{"formula": "a C dangling bond (backed by three C, a C on a Si site of the top layer) near the interface of SiO2 on the polar faces of 4H-SiC (model 4)", "case": "1.1 Å into the 4H-SiC from interface 1, the Si face, (0001), of 4H-SiC against SiO2", "xc": "HSE06", "remark": "one site in one model; this method failed its lab check", "vertical level above valence band of 4H-SiC (charge +1 to 0) [eV]": 1.96, "relaxation energy after the vertical transition (charge +1 to 0) [eV]": 0.48, "vertical level above valence band of 4H-SiC (charge 0 to +1) [eV]": 0.92, "relaxation energy after the vertical transition (charge 0 to +1) [eV]": 0.56, "mass-weighted displacement ΔQ between the charge states (+1/0) [amu^½ Å]": 0.9}